Simulation summary

amorphous InGaZnO₄ with 6.9 OH groups/nm², N atom (bonded to 2 H and N; accepting an H bond from O) of intact adsorbed N2H4, θ = 0.86 nm⁻² | PBEsol ΔSCF on r2SCAN+rVV10 geometries (remark: not checked against measurements; one small patch, and a learned potential made the glass; the surface is metastable, as it has a lower form) | N 1s core-level shift with respect to N bound to 2 H and another N in gaseous N₂H₄ -1.28 eV
F at the Σ3 (111)[11̄0] STGB in bcc Mo, interstitial occupancy, solute areal density of 1.45×10¹⁴ cm⁻² | DFT-r2SCAN | minimum F-Mo distance 2.22 Å | Bader charge of the F solute -0.82 e | change in grain boundary normal expansion with respect to the clean boundary 0.13 Å
gas-phase dissociative ionization e⁻ + WO2(NEtMe)2 → WO(NEtMe)2⁺ + O + 2 e⁻ | B2GP-PLYP-D3(BJ)//ωB97X-D3(BJ) (remark: not checked against measurements) | reaction threshold energy from thermochemistry at 0 K 13.47 eV
amorphous In-Ga-Zn oxide (In:Ga:Zn = 1:1:2), O atom (bonded to 1 In, 1 Ga and 2 Zn; 2.81 Å from the defect) at an O vacancy holding two H (charge +2; as one H on metal and a hydroxyl; the missing O was bonded to 3 In and 1 Zn; nearest metals Zn at 1.9 Å, In at 2.0 Å, In at 2.3 Å, In at 2.9 Å and Zn at 3.7 Å) | DFT-r2SCAN (remark: not checked against measurements; a learned potential made the glass; without the cell's charged background, about 0.2 eV higher per unit of positive charge; with the core hole its sign may differ) | initial-state contribution to the O 1s binding energy shift from the average over O atoms in the defect-free film 0.83 eV | O 1s binding energy shift without final-state effects, relative to the same atom in the absence of the defect 0.20 eV
clean (111) surface of copper, tricarbonyl(trimethylenemethane)ruthenium adsorbed on a full inhibitor layer of benzenethiol (bound by PhSH → C6H5S* + ½ H2; 5.4 per nm²), 1.48 nm² supercell, gas pressure 10 Pa | transition-state theory on optB88-vdW//r2SCAN+rVV10 (remark: not checked against measurements; with estimated vibrations) | log10 of the fractional coverage of physisorbed or chemisorbed intact molecules in equilibrium with the gas at 250 °C, not counting reactions -9.2
the gas-phase dissociative electron attachment e⁻ + GeH(NH2)3 → Ge(NH2)3 + H⁻ | B2GP-PLYP-D3(BJ)//ωB97X-D3(BJ) (remark: not checked against measurements) | reaction threshold energy from thermochemistry at 0 K 2.87 eV
Al/Ni-terminated NiAl(110) with adsorbed Al(C₂H₅)F₂ | optB88-vdW//rev-vdW-DF2 (remark: the same calculation in rev-vdW-DF2 missed its lab check on binding energies) | ΔG_ads (harmonic approximation, 200 °C, 10 Pa) -0.52 eV | ΔG_ads (harmonic approximation, 300 °C, 10 Pa) -0.24 eV | ΔG_ads (harmonic approximation, 400 °C, 10 Pa) 0.03 eV
Si, substitutional Cu (CuSi), charge 0, spin 1/2, about Cs symmetry, nucleus: Si with 3 Si at 2.32 to 2.39 Å and 1 Cu at 2.33 Å, 3.67 Å from the atom with the most spin | DFT-HSE06 (remark: not the lowest state that a search found; not HSE06's ground state; may be spin-contaminated; sensitive to the k-mesh) | spin density integrated over the atom's Voronoi cell -0.141 electrons | l = 0 projected spin population in the atom's PAW sphere -0.012 electrons | integrated p spin density inside the atomic PAW sphere -0.064 electrons | d contribution to the site's PAW-sphere spin magnetisation 0.004 electrons
pair of neutral Ne and Mn atoms in vacuum, lowest state found, E(AB) − E(A) − E(B) | scalar-relativistic Hartree-Fock (remark: not checked against measurements) | interatomic potential at 1.5 Å 6.049 eV | interatomic potential at 1.6 Å 4.129 eV | interatomic potential at 1.8 Å 2.133 eV | interatomic potential at 2 Å 1.254 eV | interatomic potential at 2.2 Å 0.802 eV | interatomic potential at 2.4 Å 0.532 eV
tetragonal Hf₀.₅Zr₀.₅O₂ (P42/nmc) whose cation sites are 6.25% Y and 6.25% Gd and whose O sites are 3.12% vacant for charge compensation, stress-free, Hf₁₄Zr₁₄Y₂Gd₂O₆₂ SQS supercell, one configuration | r2SCAN+rVV10 (remark: the tetragonal cell is distorted, and is tetragonal only on average; nearer to cubic than to tetragonal) | ECN of Y 7.9 | d_mean(Y), bond length 2.323 Å | ECN of Hf 6.7 | d_mean(Hf), bond length 2.133 Å | ECN of Zr 7.0 | d_mean(Zr), bond length 2.167 Å
gas-phase dissociative electron attachment e⁻ + SiCpF2 → SiCpF + F⁻ | r2SCAN-D4//ωB97X-D3(BJ) (remark: not checked against measurements) | reaction threshold energy from thermochemistry at 0 K 1.23 eV
bare W(110) surface relative to amorphous SiO₂ with 4.1 OH nm⁻², initial uptake of (cyclopentadienyl)tris(dimethylamido)hafnium after the inhibitor trimethoxy(propyl)silane (100 Pa; a full layer wherever it stays), precursor pressure at the surface 10 Pa | transition-state theory on rev-vdW-DF2//r2SCAN+rVV10 (no better than guessing on published processes) (remark: this method missed its lab check on sticking probabilities; first steps on ideal surfaces, not a film's selectivity; one patch of a glass that a learned potential made; the slab has a lower form; this approach missed its lab check on selectivity) | log10 of the ratio of the uptake rate on W(110) to that on SiO₂ at 150 °C -21.5
anatase-type TiO₂, epitaxial (112) film at +0.5% misfit strain, C2/c symmetry, axes referred to the undistorted anatase cell, a ≤ b | r2SCAN+rVV10 (remark: this method missed its lab check; r2SCAN+rVV10 missed a lab check of how strain shifts anatase's soft mode) | soft-mode frequency ω_s in the a direction 236 cm^-1 | frequency of the soft mode polarized along b 236 cm^-1 | wavenumber of the soft transverse optical phonon polarised along c 337 cm^-1 | Δε_soft/ε_ion along a 0.43 | soft-mode fraction of the ionic dielectric constant along b 0.43 | soft-mode fraction of the ionic dielectric tensor component ε_ion,cc 1
gaseous Ta(NtBu)(NH2), name: amido(tert-butylimido)tantalum | ωB97M-V//ωB97X-D3(BJ) | spin multiplicity of the ground state 1
β-Si₃N₄(0001) with 6.0 NH₂/nm² and 6.0 NH/nm², band of the rock of CH3 bonded to Si (2 modes per cell) at the reacting site after the step N-H* + SiMe2(NMe2)2 → N-SiMe(NMe2)2* + CH4, 1.5 nm² surface cell | r2SCAN+rVV10 (remark: not checked against measurements; the product may have lower forms) | IR intensity per cell from the dynamic dipole normal to the surface 14 km/mol
corundum (Al₂O₃), Al-site Zn (ZnAl), charge 0, spin 1/2, about C1 symmetry, nucleus: O with 3 Al at 1.85 to 1.96 Å and 1 Zn at 1.92 Å, 3.94 Å from the atom with the most spin | DFT-HSE06 | isotropic ¹⁷O HFCC -26.7 MHz | axial component of the ¹⁷O hyperfine tensor, (A∥ − A_iso)/2 -29.3 MHz | nuclear quadrupole coupling constant of ¹⁷O -4.23 MHz | EFG asymmetry parameter η 0.70 | spin density integrated over the atom's Voronoi cell 0.172 electrons | l = 0 projected spin population in the atom's PAW sphere 0.005 electrons